## W5Ti4 [I4/mmm, tetragonal]
HSE06 results
near-Fermi-level density of states (DOS, window half-width ≈ 0.2 eV): 0.869 states/eV per atom

## IrCuAl2 [Cmme]
MN15-L results
near-Fermi-level density of states (DOS, window half-width ≈ 0.2 eV): 0.075 states/eV per atom

## Ni3S [C2/m], at 10 GPa
PBEsol results
near-Fermi-level density of states (DOS, window half-width ≈ 0.2 eV): 0.882 states/eV per atom

## RuCo4Ag3 [Pmmm], on the lattice of RuCo4Ni3
PBEsol results
near-Fermi-level density of states (DOS, window half-width ≈ 0.2 eV): 1.235 states/eV per atom
spin polarization P close to the Fermi level: -25.34 %
maximum spin magnetic moment on a single atom: 1.321 Bohr magnetons

## Ta2In2C [R-3m], on the lattice of Zr2In2C
HSE06 results
near-Fermi-level density of states (DOS, window half-width ≈ 0.2 eV): 0.309 states/eV per atom

## Hf3Cu [P4/mmm]
PBEsol results
near-Fermi-level density of states (DOS, window half-width ≈ 0.2 eV): 0.831 states/eV per atom
mean magnitude of the group velocity on the Fermi surface: 2.926 10⁵ m/s
Voigt–Reuss–Hill shear modulus: 53.41 GPa
polycrystalline Young's modulus (Hill): 140.1 GPa
Poisson's ratio (Voigt–Reuss–Hill average): 0.312
polycrystalline longitudinal sound velocity: 3.849 km/s

## Re3S4Se2 [P3m1, trigonal]
r2SCAN+D3(BJ) results
near-Fermi-level density of states (DOS, window half-width ≈ 0.2 eV): 0.912 states/eV per atom

## α-WB [I41/amd]
r2SCAN results
near-Fermi-level density of states (DOS, window half-width ≈ 0.2 eV): 0.285 states/eV per atom

## Bi4AuPd5 [Immm, orthorhombic], at 2 GPa
PBEsol results
near-Fermi-level density of states (DOS, window half-width ≈ 0.2 eV): 0.443 states/eV per atom

## InB2 [P6/mmm]
WC results
near-Fermi-level density of states (DOS, window half-width ≈ 0.2 eV): 0.275 states/eV per atom
mean magnitude of the group velocity on the Fermi surface: 12.47 10⁵ m/s

## Co5W [Amm2, orthorhombic]
PBEsol results
near-Fermi-level density of states (DOS, window half-width ≈ 0.2 eV): 1.083 states/eV per atom
spin polarization P close to the Fermi level: -21.22 %
maximum spin magnetic moment on a single atom: 1.418 Bohr magnetons

## LaMnTiPb2 [I-4m2]
LDA results
remark: not the ground state; doubtful
near-Fermi-level density of states (DOS, window half-width ≈ 0.2 eV): 0.844 states/eV per atom
spin polarization P close to the Fermi level: -14.87 %
maximum spin magnetic moment on a single atom: 2.934 Bohr magnetons
E_MAE (easy axis > 0): 0.442 meV atom⁻¹
magnetocrystalline anisotropy energy per unit volume (positive values favor an easy axis): 3.076 MJ/m³
orbital part of the moment on the most strongly magnetic element: 0.060 Bohr magnetons